{"compound": "C occupying an interstitial site at an asymmetric Σ = 75 grain boundary (52.2°, boundary planes (3 -4 0) and (2 -11 10)) in CsCl-type RuAl", "system": "site ranked 1 of 125 from the most stable by a learned potential, 0.75 solute atoms per nm²", "method": "RPBE", "remark": "not checked against measurements", "segregation energy from its most stable site in bulk RuAl (negative if bound) [eV]": -1.36}